## gas-phase reaction Ga(NEtMe)3 → Ga(NHMe)(NEtMe)2 + C2H4
transition-state theory on ωB97M(2)//PBE0-D3(BJ) results
remark: not checked against measurements
log10 of the high-pressure-limit unimolecular rate constant k∞ in s⁻¹ at 200 °C: -16.7
log10 of the high-pressure-limit unimolecular rate constant k∞ in s⁻¹ at 300 °C: -11.5
log10 of the high-pressure-limit unimolecular rate constant k∞ in s⁻¹ at 400 °C: -7.8